Cl5PuRb2(0 1 0) surface [Pnma, no. 62], Rb termination above Cl by r2SCAN+rVV10 → E_surf 0.35 J/m^2